Calculated properties

3R-MoS2 in R3m, 2D sheet, 3-layer | DFT (LDA) | energy of cleavage: 0.3 J/m²
ordered Mo0.25W0.75Te2, 2D sheet | DFT-PBEsol | calculated band-gap energy: 0.0 eV
Co3S4 in I4_1/amd | r2SCAN+rVV10 | DOS within ~0.4 eV of E_F: 0.626 states/eV per atom
LiTiO2 (100) in I4_1/amd, t_film = 8.1 Å | DFT-PBE | mean nearest-neighbour distance: 1.989 angstrom | extent of the slab's atomic coordinates along the surface normal: 6.373 angstrom | minimum nearest-neighbour distance: 1.893 angstrom
ordered Mg0.8Zn0.2O (001) in Immm, t_film = 7.5 Å | DFT-PBE | mean nearest-neighbour distance: 2.046 angstrom | extent of the slab's atomic coordinates along the surface normal: 5.931 angstrom | minimum nearest-neighbour distance: 2.004 angstrom
Sn2PtSSe5 in Cm | r2SCAN+D3(BJ) | a-axis length: 6.484 angstrom | unit-cell edge length b: 11.25 angstrom | c lattice constant: 6.068 angstrom | density ρ: 6.449 g/cc | mean nearest-neighbour distance: 2.507 angstrom | β angle of the conventional unit cell: 91.39 degrees
Si2CSn in Pmn2_1 | DFT-r2SCAN | calculated band-gap energy: 0.5 eV
Si6Ge3CSn2 in P1, As substituting for Ge (next to 1 Ge, 1 Si and 2 Sn), on 1 of 12 sublattice sites | SevenNet-l3i5 (machine-learned potential) | substitution energy E_sub: -0.2 eV
Hf2SnS3Se3 in Cm, 2D sheet, 1-layer slab | PBE+D3(BJ) | average electron effective mass: 0.36 m_e
Mg2SnSiO6 in R3, Ti substituting for Sn, on 1 of 4 sublattice sites | LAK | calculated largest energy gap near the Fermi level: 4.208 eV | calculated E_gap (HOMO-LUMO): 4.208 eV
TaSnSe4 in P2/m | PBE+D3(BJ) | cell volume per atom: 24 Å^3/atom
CrTaO4 (100) in Pmn2_1, t_film = 9.1 Å | r2SCAN+rVV10 | net spin moment: 0.5 μB per atom